First-principles data

At the r2SCAN on r2SCAN+rVV10 geometries level, a surface C atom (bonded to 2 H, and to 2 O of the adsorbate; 0.7 Å below the adsorbate-free surface's top heavy atom) beside reacted O3 (split into CH3O (with CH3 from the slab, with no bond to the surface) and O2 (on C and Si)) on a-SiO2 (4.1 Si-CH3/nm²) (adsorbate coverage of 0.69 per nm²) (remark: one small patch, and a learned potential made the glass; other products may be lower) shows a net Bader charge of the carbon atom in the ground state of 1.02 e and a Bader charge of C with the core hole (hole charge included) of -0.04 e.
According to transition-state theory on optB88-vdW//r2SCAN+rVV10, MoCl5 adsorbed on a full inhibitor layer of butylphosphonic acid (bound by BuPO3H2 + OH* → PC4H10O3* + H2O; 3.4 per nm²) on amorphous TiO2 with 4.1 OH/nm² (cell footprint 1.46 nm²) (remark: not checked against measurements; one patch of a glass that a learned potential made; with estimated vibrations) has an Arrhenius Ea for molecular desorption at 400 °C of 0.82 eV, a base-10 logarithm of the rate constant for desorption of the intact molecule in s⁻¹ at 250 °C of 8.6, a base-10 logarithm of the rate constant for desorption of the intact molecule in s⁻¹ at 400 °C of 10.4 and a base-10 logarithm of the rate constant for desorption of the intact molecule in s⁻¹ at 550 °C of 11.5.
According to r2SCAN+rVV10, wurtzite AlN with Sc on 50% of the cation sites, with the dopants filling adjacent basal planes in turn (stress-free, Al24Sc24N48 cell, uniform polarization reversal through the layered hexagonal structure) has a cell volume per cation at the saddle point of 23.91 Å^3, a c/a ratio at the transition state of 1.366 and a computed band gap (at the transition state) of 3.17 eV.
According to r²SCAN, N on O's site next to interstitial H in α-Al2O3 (R-3c) (charge 0, C1 symmetry, local vibrational mode: the highest of 3, mainly a stretch of N-H) has a kinetic energy distribution (KED) fraction for the H atom in the defect of 0.94, a kinetic energy distribution (KED) fraction for the N atom in the defect of 0.06 and a polar angle θ of the displacement relative to c (defect H) of 45 deg.
According to B3LYP-D4/C-PCM, the second transition state in the aqueous cleavage of the Si-O bond of Si(OSiH3)F2-OSiH3 (a cluster model of SiO2) by OH⁻ with N(CH3)4⁺ (3 further explicit waters, etchant at 1 mol/L, its parts already together, associative path; at this point: Si-O breaks) has a Si(central)–O(leaving) bond length of 2.554 Å and an imaginary frequency magnitude of 81 cm-1.
At the optB88-vdW//rev-vdW-DF2 level, N2 adspecies on the Al termination of Al3Ti(110) (remark: the same calculation in rev-vdW-DF2 missed its lab check on binding energies) shows a harmonic free energy of adsorption at 10 Pa and 200 °C of 0.41 eV, a harmonic free energy of adsorption at 10 Pa and 300 °C of 0.66 eV and a harmonic free energy of adsorption at 10 Pa and 400 °C of 0.91 eV.
According to ωB97X-D3(BJ), gaseous MoMe(CO)2 (name: dicarbonyl(methyl)molybdenum) has a ZPE correction of 1.383 eV.
At the optB88-vdW//rev-vdW-DF2 level, the formation of Al(N(CH3)2)* and (Cp)* from Al(N(CH3)2)(Cp)* on CoAl(110) with a terminating layer of Al and Co atoms (remark: the same calculation in rev-vdW-DF2 missed its lab check) shows an activation energy from the adsorbed reactant of 0.35 eV.
At the transition-state theory on ωB97M-V//r2SCAN+rVV10 level, the reaction O-[C4H12NSi]* + HfCpCl3 → O-Hf(C5H5)Cl2* + [C4H12NSi]Cl (HfCpCl3 = trichloro(cyclopentadienyl)hafnium) at a full inhibitor layer of bis(dimethylamino)dimethylsilane (bound by SiMe2(NMe2)2 + H* → SiC4H12N* + C2H7N; 1.7 per nm²), less one molecule per cell, on amorphous HfO2 with 6.7 OH/nm² (supercell area 1.19 nm², p_gas = 10 Pa) (remark: not checked against measurements; one patch of a glass that a learned potential made; with estimated vibrations) shows a log10(r_net / s⁻¹) per site at 150 °C, competing reactions neglected of -16.8, a log10(r_net / s⁻¹) per site at 250 °C, competing reactions neglected of -13.7 and a log10(r_net / s⁻¹) per site at 350 °C, competing reactions neglected of -11.9.
At the r²SCAN level, an O atom (bonded to 2 In and 1 Zn; 3.70 Å from the defect) at an O vacancy holding one H (charge +1; as H on metal; the missing O was bonded to 3 In; nearest metals In at 2.0 Å, In at 2.1 Å, In at 2.3 Å, Zn at 3.1 Å and In at 3.1 Å) in glassy InGaZnO4 (remark: such values missed their lab check; a learned potential made the glass) shows an electric quadrupole coupling constant C_Q of the O-17 nucleus of 3.17 MHz and a quadrupolar asymmetry of 0.16.
According to HSE, Ba1 Cd11 (I41/amd, no. 141) (r2SCAN-relaxed structure) has an average carrier speed at the Fermi level of 9.10 ×10⁵ m/s.
At the ωB97X-D3(BJ) level, the vapor-phase conversion of WCl6 and Si2H6 into WHCl5 and SiH3SiH2Cl by exchange of ligands shows a 298 K reaction entropy at 1 bar of 48.3 J/(mol K) and a change in zero-point energy on reaction of 5.3 kJ mol⁻¹.